Calculated properties

r2SCAN run on Ba3Zn2In3 (Cmcm) finished: wavelength (dip in reflectance) = 580 nm, reflectance (dip in reflectance) = 44 %
r2SCAN run on LaZn2Sn2 (I4/mmm) finished: wavelength (dip in reflectance) = 460 nm, reflectance (dip in reflectance) = 59 %
r2SCAN run on Hf3MoC4 (R-3m) finished: wavelength (dip in reflectance) = 470 nm, reflectance (dip in reflectance) = 37 %
r2SCAN run on LaPdIn (P-62m) finished: wavelength (dip in reflectance) = 690 nm, reflectance (dip in reflectance) = 51 %
r2SCAN run on Ti4FeCo (P4/mmm) finished: wavelength (dip in reflectance) = 430 nm, reflectance (dip in reflectance) = 51 %
r2SCAN run on Sc2HfAu3 (Cmmm) finished: wavelength (dip in reflectance) = 470 nm, reflectance (dip in reflectance) = 28 %
r²SCAN+rVV10 run on Y3ScSb2 (Immm) finished: wavelength (dip in reflectance) = 580 nm, reflectance (dip in reflectance) = 33 %
r2SCAN run on Pd2ZrGe (Cmcm) finished: wavelength (dip in reflectance) = 410 nm, reflectance (dip in reflectance) = 46 %
r2SCAN run on MgZrNiCu (F-43m) finished: wavelength (dip in reflectance) = 720 nm, reflectance (dip in reflectance) = 42 %
r2SCAN run on Pd5Al6 (Immm) finished: wavelength (dip in reflectance) = 480 nm, reflectance (dip in reflectance) = 25 %
r2SCAN run on CaYAg4 (Cmmm) finished: wavelength (dip in reflectance) = 630 nm, reflectance (dip in reflectance) = 45 %
r2SCAN run on Sc2RuSnC (P4/mmm) finished: wavelength (dip in reflectance) = 550 nm, reflectance (dip in reflectance) = 43 %